We ran r2SCAN+rVV10 on Pt3Se2 [P-1] and found that its states at Fermi level is 0.33 per eV per atom.

We ran DFT-r2SCAN on CuGeC [P3] and found that its states at Fermi level is 0.13 per eV per atom.

We ran DFT-r2SCAN on Ni7Fe10O24 [C2/m] and found that its states at Fermi level is 0.237 per eV per atom.

We ran DFT-r2SCAN on Mn2Pd3S6 [R-3m] and found that its states at Fermi level is 0.18 per eV per atom.

When HfNbNi2 [Pm] is calculated with DFT-r2SCAN, the states at Fermi level is 0.76 per eV per atom.

We ran DFT-r2SCAN on Nb3V2Mn7 [R3m] and found that its states at Fermi level is 0.83 per eV per atom.

We ran r2SCAN+D4 on rhombohedral antimony and found that its states at Fermi level is 0.069 per eV per atom.

When Al5N4 [P3m1] is calculated with DFT-r2SCAN, the states at Fermi level is 0.04 per eV per atom.

We ran DFT-r2SCAN on PbZr2O2 [I4/mmm] and found that its states at Fermi level is 0.476 per eV per atom.

When TaV2C2 [C2/m] is calculated with DFT-r2SCAN, the states at Fermi level is 0.418 per eV per atom.

We ran DFT-r2SCAN on K2Ba2GaGe2 [C2/m] and found that its states at Fermi level is 0.724 per eV per atom.

We ran DFT-r2SCAN on Mo3N4 [Pbcn] and found that its states at Fermi level is 0.01 per eV per atom.